First-principles data

V$_3$O$_7$ (trivanadium heptoxide) (Pmmn, No. 59), N atom occupying an O lattice site ($\mathrm{N_{O}}$) (site 1 of 3), 1 in every 28 substituted; r2SCAN+D3(BJ); net magnetic moment of the simulation cell (spin only): 3 Bohr magnetons; largest on-site spin moment: 0.631 Bohr magnetons
PdCuGaO4 (Imma), Co substituting for Pd, 1 in 4; mBEEF; net magnetic moment of the simulation cell (spin only): 1 Bohr magnetons; largest on-site spin moment: 0.337 Bohr magnetons
NaFeAlH$_6$ (P312, No. 149), neutral Fe vacancy (VFe), 72-atom supercell; PBEsol+SOC; net magnetic moment of the simulation cell (spin only): 2 Bohr magnetons; largest on-site spin moment: 0.387 Bohr magnetons; largest orbital moment magnitude on any atom: 0.203 Bohr magnetons
Cs$_2$PdSeTe (Cm, No. 8), Br atom occupying a Te lattice site (BrTe), 1 in every 7 substituted; vdW-DF2; net magnetic moment of the simulation cell (spin only): 1.001 Bohr magnetons; largest on-site spin moment: 0.358 Bohr magnetons
HfSnS$_4$ (P3m1, No. 156), La atom occupying a Hf lattice site (LaHf) (site 1 of 2), 1 in every 6 substituted; vdW-DF-cx (remark: doubtful); net magnetic moment of the simulation cell (spin only): 0.375 Bohr magnetons; largest on-site spin moment: 0.091 Bohr magnetons
RbBeI$_3$ (C2/m, No. 12), Se atom occupying an I lattice site (SeI) (3-fold site), 1 in every 18 substituted; GGA-PBEsol; net magnetic moment of the simulation cell (spin only): 1 Bohr magnetons; largest on-site spin moment: 0.346 Bohr magnetons
Ga$_5$Al$_3$Se$_4$S$_4$ (P3m1, No. 156), P atom occupying a S lattice site (PS) (site 1 of 4), 1 in every 12 substituted; rVV10 (remark: doubtful); net magnetic moment of the simulation cell (spin only): 0.124 Bohr magnetons; largest on-site spin moment: 0.028 Bohr magnetons
ZrSiO$_4$ (zirconium silicate) (I4$_1$/amd, No. 141), Cr atom occupying a Si lattice site (CrSi), 1 in every 8 substituted; MVS; net magnetic moment of the simulation cell (spin only): 2.009 Bohr magnetons; largest on-site spin moment: 1.836 Bohr magnetons
NiBiF$_5$ (C2/c, No. 15), Sn atom occupying a Bi lattice site (SnBi), 1 in every 4 substituted; PBEsol+U (remark: not the ground state); net magnetic moment of the simulation cell (spin only): 7 Bohr magnetons; largest on-site spin moment: 1.772 Bohr magnetons
CaOCl, neutral Cl vacancy (VCl) in a sheet, 24-atom supercell; r2SCAN+D3(BJ)-ATM; net magnetic moment of the simulation cell (spin only): 1 Bohr magnetons; largest on-site spin moment: 0.496 Bohr magnetons
LaAlWO6 (P312), Ce substituting for La, 1 in 6; TM; net magnetic moment of the simulation cell (spin only): 0.938 Bohr magnetons; largest on-site spin moment: 0.918 Bohr magnetons
LiCdPSe4 (I-4), neutral P vacancy, 35-atom cell; r2SCAN+rVV10; net magnetic moment of the simulation cell (spin only): 1 Bohr magnetons; largest on-site spin moment: 0.236 Bohr magnetons
RuLaBa2O6 (R-3), gallium on the ruthenium site, site fraction 1/4; MS0 (remark: not the ground state); net magnetic moment of the simulation cell (spin only): 7 Bohr magnetons; largest on-site spin moment: 1.816 Bohr magnetons
cubic double perovskite Ba$_2$UZnO$_6$, Os atom occupying a U lattice site (OsU), 1 in every 4 substituted; PBEsol+SOC (remark: doubtful: the moment doesn't fit the electron count, so bands are partly filled on this k-mesh); net magnetic moment of the simulation cell (spin only): 1.807 Bohr magnetons; largest on-site spin moment: 1.050 Bohr magnetons; largest orbital moment magnitude on any atom: 0.578 Bohr magnetons
monazite-type lanthanum vanadate, In atom occupying a vanadium lattice site ($\mathrm{In_{V}}$), 1 in every 4 substituted; r2SCAN+D3(BJ)-ATM; net magnetic moment of the simulation cell (spin only): 2 Bohr magnetons; largest on-site spin moment: 0.872 Bohr magnetons
AuCoO$_2$ (P6$_3$/mmc, No. 194), neutral Co vacancy (VCo), 32-atom supercell; r²SCAN (remark: doubtful: the moment doesn't fit the electron count, so bands are partly filled on this k-mesh); net magnetic moment of the simulation cell (spin only): 2.538 Bohr magnetons; largest on-site spin moment: 0.456 Bohr magnetons
Al$_3$NP$_2$ (P3m1, No. 156), neutral Al vacancy (VAl) (site 6 of 6), 48-atom supercell; LAK (remark: doubtful: the moment doesn't fit the electron count, so bands are partly filled on this k-mesh); net magnetic moment of the simulation cell (spin only): 2.006 Bohr magnetons; largest on-site spin moment: 0.449 Bohr magnetons
LaTi$_2$FeO$_6$ (R3, No. 146), neutral Ti on the La site (TiLa), 40-atom supercell; HSE (remark: doubtful); net magnetic moment of the simulation cell (spin only): 13 Bohr magnetons; largest on-site spin moment: 3.693 Bohr magnetons
Li2ScMnSe4 (P2/m), neutral Se vacancy (next to 3 Li, 2 Mn and 1 Sc), 32-atom cell; HSE12s; net magnetic moment of the simulation cell (spin only): 18 Bohr magnetons; largest on-site spin moment: 4.629 Bohr magnetons
HgCr2O4 (Fd-3m), In substituting for Hg, 1 in 4; r²SCAN (remark: doubtful: the moment doesn't fit the electron count, so bands are partly filled on this k-mesh); net magnetic moment of the simulation cell (spin only): 24.3 Bohr magnetons; largest on-site spin moment: 2.950 Bohr magnetons
Al$_4$PAsSb$_2$ (R3m, No. 160), neutral Al on the Sb site (AlSb) (site 2 of 2), 32-atom supercell; LDA (remark: doubtful); net magnetic moment of the simulation cell (spin only): 0.072 Bohr magnetons
Ba3SrNb2O9 (P-3m1), Mg substituting for Nb, 1 in 4; PBEsol+SOC; net magnetic moment of the simulation cell (spin only): 3 Bohr magnetons; largest on-site spin moment: 0.775 Bohr magnetons; largest orbital moment magnitude on any atom: 0.002 Bohr magnetons
spinel silicon nitride, Nb atom occupying a Si lattice site (NbSi) (6-fold site), x_Nb = 16.7%; r²SCAN; net magnetic moment of the simulation cell (spin only): 1 Bohr magnetons; largest on-site spin moment: 0.523 Bohr magnetons
Cd$_2$AlBiO$_6$ (R3, No. 146), neutral Cd vacancy (VCd) (site 1 of 2), 40-atom supercell; GGA-PBEsol; net magnetic moment of the simulation cell (spin only): 2 Bohr magnetons; largest on-site spin moment: 0.142 Bohr magnetons